{"formula": "WF6 adsorbate on the W-terminated face of bare WC(0001)", "case": "coverage 1.14 per nm², intact", "xc": "rev-vdW-DF2", "remark": "at best metastable, as a reacted form is lower in r2SCAN+rVV10", "shortest interfacial F-W bond, adsorbate F to substrate W [angstrom]": 2.11}